Relaxed structures from a DFT study of the aqueous cleavage of the Si-N bond of Si(NH2)F2-NHSiH3 (a cluster model of silicon nitride) by HF with HCl; 3 further explicit waters, its parts already together

They can include metastable forms and fragments. Learned potentials proposed many of the starting structures.

The reactants' complex (1 Cl, 3 F, 14 H, 2 N, 3 O and 2 Si atoms, singlet), relaxed in B3LYP-D4 in a continuum of water:
25
pbc="F F F"
N 0.103 -1.911 0.181
Si -1.64 -1.543 0.305
F -2.181 -2.331 1.577
F -2.272 -2.302 -0.948
N -1.909 0.089 0.405
Si -3.123 1.01 1.268
F 1.376 -0.444 2.007
Cl 1.041 -0.901 -2.641
O 0.057 1.62 -1.093
O 3.626 0.102 -1.137
O 2.08 1.33 0.636
H 0.658 -1.402 0.928
H 0.309 -2.917 0.265
H -1.264 0.675 -0.161
H -3.913 1.824 0.314
H -4 0.043 1.964
H -2.475 1.914 2.247
H 2.896 -0.243 -1.704
H 0.492 -1.605 -0.756
H 0.345 0.943 -1.752
H -0.122 2.43 -1.595
H 2.748 0.927 0.004
H 4.139 0.688 -1.716
H 1.724 0.442 1.353
H 1.307 1.562 0.049

The products' complex (1 Cl, 3 F, 14 H, 2 N, 3 O and 2 Si atoms, singlet), relaxed in B3LYP-D4 in a continuum of water:
25
pbc="F F F"
N 0.61 -2.049 1.309
Si 1.371 -1.686 -0.436
F 2.536 -2.769 -0.068
F -0.031 -2.269 -1.046
N -0.111 1.815 -1.345
Si -1.315 0.955 -2.419
F 1.982 -1.491 -1.979
Cl -1.615 2.49 1.337
O 1.543 -0.087 -0.097
O 0.993 1.004 2.265
O -1.95 -0.667 1.414
H 0.41 -3.047 1.432
H 1.224 -1.78 2.084
H 0.366 2.597 -1.813
H -1.993 -0.015 -1.544
H -2.22 2.002 -2.927
H -0.524 0.315 -3.485
H -0.583 2.196 -0.485
H -0.29 -1.544 1.435
H 0.196 1.55 2.061
H 0.627 1.162 -0.987
H 1.359 0.273 0.816
H 1.675 1.641 2.527
H -1.88 0.314 1.373
H -2.378 -0.911 0.579

An intermediate (1 Cl, 3 F, 14 H, 2 N, 3 O and 2 Si atoms, singlet), relaxed in B3LYP-D4 in a continuum of water:
25
pbc="F F F"
N 2.01 2.182 -0.464
Si 0.358 1.276 -0.116
F 0.867 0.961 1.454
F -0.331 2.739 0.315
N -1.321 0.396 0.238
Si -1.858 0.191 1.958
F -0.067 1.451 -1.726
Cl -1.778 -2.826 -0.441
O 1.148 -0.306 -0.584
O 0.992 -2.377 0.965
O 0.201 -1.674 -2.574
H 2.409 2.592 0.387
H 2.727 1.562 -0.854
H -2.039 0.924 -0.274
H -3.267 -0.255 1.902
H -1.009 -0.834 2.585
H -1.76 1.5 2.63
H 1.888 2.949 -1.133
H -0.506 -2.114 -2.04
H -1.357 -0.551 -0.19
H 0.099 -2.646 0.636
H 0.827 -0.748 -1.442
H 0.863 -2.181 1.907
H 1.177 -1.049 0.109
H -0.273 -1.162 -3.248

The reactants' complex (1 Cl, 3 F, 14 H, 2 N, 3 O and 2 Si atoms, singlet), relaxed in B3LYP-D4 in a continuum of water:
25
pbc="F F F"
N -1.984 0.782 0.623
Si -1.895 -1.006 0.548
F -2.437 -1.494 1.96
F -2.991 -1.364 -0.548
N -0.376 -1.578 0.223
Si 0.821 -2.37 1.228
F 0.165 1.501 2.165
Cl 0.442 -0.859 -2.835
O -0.705 1.762 -1.647
O 2.72 -0.042 -0.837
O 1.329 2.017 0.168
H -2.925 1.151 0.817
H -1.329 1.148 1.355
H -0.065 -1.399 -0.755
H 1.736 -1.397 1.869
H 0.107 -3.126 2.282
H 1.598 -3.283 0.361
H 2.094 -0.329 -1.545
H -1.647 1.216 -0.28
H -0.382 0.983 -2.168
H -1.058 2.397 -2.29
H 1.905 1.261 -0.143
H 3.525 0.226 -1.305
H 0.732 1.724 1.273
H 0.621 2.081 -0.52

An intermediate (1 Cl, 3 F, 14 H, 2 N, 3 O and 2 Si atoms, singlet), relaxed in B3LYP-D4 in a continuum of water:
25
pbc="F F F"
N -0.349 0.846 -2.09
Si 1.378 0.195 -1.471
F 2.944 -0.226 -1.021
F 1.833 0.259 -3.043
N 0.691 -1.165 -0.714
Si 1.557 -2.444 0.086
F 1.516 1.639 -0.671
Cl -2.452 -1.468 0.749
O -0.138 1.889 1.537
O -2.234 1.522 0.165
O -0.214 -0.38 2.601
H -0.822 0.16 -2.688
H -1.012 1.091 -1.338
H -0.326 -1.228 -0.61
H 2.335 -1.984 1.263
H 2.494 -3.134 -0.836
H 0.546 -3.426 0.548
H -2.461 0.574 0.371
H -0.24 1.692 -2.659
H 0.587 1.905 0.874
H -0.103 0.957 2.031
H -1.021 1.847 0.993
H -3.036 2.045 0.32
H -0.527 -0.352 3.52
H -0.943 -0.812 2.082

An intermediate (1 Cl, 3 F, 14 H, 2 N, 3 O and 2 Si atoms, singlet), relaxed in B3LYP-D4 in a continuum of water:
25
pbc="F F F"
N 0.696 0.217 -1.665
Si 1.925 -0.516 -0.405
F 2.309 -1.638 -1.51
F 3.029 -1.133 0.679
N 0.55 -0.891 0.728
Si 0.773 -2.12 2.059
F 2.634 0.942 -0.347
Cl -1.694 -1.977 -1.183
O -0.233 1.487 1.853
O -3.198 0.771 -0.963
O -1.004 2.324 -0.607
H -0.036 -0.465 -1.928
H 0.194 1.061 -1.322
H 0.248 0.029 1.186
H 1.342 -3.337 1.455
H -0.593 -2.358 2.568
H 1.633 -1.517 3.091
H 1.176 0.493 -2.53
H -0.513 1.945 1.021
H -1.132 3.236 -0.908
H -2.783 -0.12 -1.062
H -3.69 0.91 -1.787
H -0.293 -1.189 0.168
H 0.521 1.996 2.188
H -1.859 1.849 -0.779
